Calculated properties

* InGaAl8As8Sb2 in Pm: CAM-B3LYP (remark: doubtful: it includes the strain energy of another functional's geometry) mixing energy relative to InAl4As4Sb and GaAl4As4Sb in the R3m structure -0.943 meV atom⁻¹